Formula & Case & Theory & N–H distance in the transition state, breaking bond [Å] & Hydrogen-fluorine distance in the activated complex (bond being formed) [Å] & Imaginary frequency of the transition state (magnitude, rigid slab) [1/cm] & net atomic Bader charges summed over the adsorbate in the transition state [e] & ΔZPE‡ (forward) [eV] \\
\hline
the reaction N2H4* + F* → NH2NH* + HF* on Rh(111) precovered with 9.9 F per nm² & 1.01 nm² cell & rev-vdW-DF2 & 2.02 & 0.97 & 456 & 0.23 & -0.10 \\
the reaction NH3* + F* → NH2* + HF* on Co/Si-terminated CoSi2(110) & - & rev-vdW-DF2 & 1.91 & 0.96 & 243 & -0.74 & -0.10 \\